Computed values

TaB (Cmcm) by DFT (PBEsol) => shear modulus 227 GPa, Young's modulus 545 GPa
SnV2Br6 (P-1) by r²SCAN+rVV10 => shear modulus 8 GPa, Young's modulus 22 GPa
GdMg3Mo6O15N (P3m1) by r²SCAN+U => shear modulus 64 GPa, Young's modulus 168 GPa
CsAgZrS3 (P21/m) by r²SCAN+rVV10 => shear modulus 21 GPa, Young's modulus 54 GPa